Calculated properties

- NiSc2TiO6 (R3): r²SCAN+U average partial charge on nickel by Bader partitioning 1.34 e, average partial charge on scandium by Bader partitioning 2.11 e, average partial charge on titanium by Bader partitioning 2.36 e, average partial charge on oxygen by Bader partitioning -1.32 e
- BaSr2LaPd (P4/mmm): r²SCAN average partial charge on barium by Bader partitioning 0.31 e, average partial charge on strontium by Bader partitioning 1.07 e, average partial charge on lanthanum by Bader partitioning -0.02 e, average partial charge on palladium by Bader partitioning -2.42 e
- Hf₃Te₄ (No. 176): r²SCAN+rVV10 average partial charge on hafnium by Bader partitioning 1.49 e, average partial charge on tellurium by Bader partitioning -1.12 e
- LiBa₂Ge₃ (No. 70): r²SCAN average partial charge on lithium by Bader partitioning 0.84 e, average partial charge on barium by Bader partitioning 1.21 e, average partial charge on germanium by Bader partitioning -1.09 e
- CrIrBe₄ (No. 216): r²SCAN average partial charge on chromium by Bader partitioning 0.76 e, average partial charge on iridium by Bader partitioning -3.83 e, average partial charge on beryllium by Bader partitioning 1.45 e
- La₅CuBi₃ (No. 193): r²SCAN+rVV10 average partial charge on lanthanum by Bader partitioning 1.19 e, average partial charge on copper by Bader partitioning -1.09 e, average partial charge on bismuth by Bader partitioning -1.61 e
- YbPd₂Al₃ (No. 191): r²SCAN average partial charge on ytterbium by Bader partitioning 1.47 e, average partial charge on palladium by Bader partitioning -2.55 e, average partial charge on aluminum by Bader partitioning 1.21 e
- ScCrMn (I212121): r²SCAN average partial charge on scandium by Bader partitioning 1.41 e, average partial charge on chromium by Bader partitioning -0.62 e, average partial charge on manganese by Bader partitioning -0.79 e
- La₃Bi₂Te (No. 71): r²SCAN+rVV10 average partial charge on lanthanum by Bader partitioning 1.54 e, average partial charge on bismuth by Bader partitioning -1.61 e, average partial charge on tellurium by Bader partitioning -1.40 e
- PbInCrF₆ (No. 163): r²SCAN+U average partial charge on lead by Bader partitioning 1.64 e, average partial charge on indium by Bader partitioning 0.98 e, average partial charge on chromium by Bader partitioning 2.05 e, average partial charge on fluorine by Bader partitioning -0.78 e
- Ni₂Al (No. 62): r²SCAN average partial charge on nickel by Bader partitioning -0.99 e, average partial charge on aluminum by Bader partitioning 1.97 e
- Mn₃Co₄Ge₆ (No. 35): r²SCAN average partial charge on manganese by Bader partitioning 0.53 e, average partial charge on cobalt by Bader partitioning -0.15 e, average partial charge on germanium by Bader partitioning -0.17 e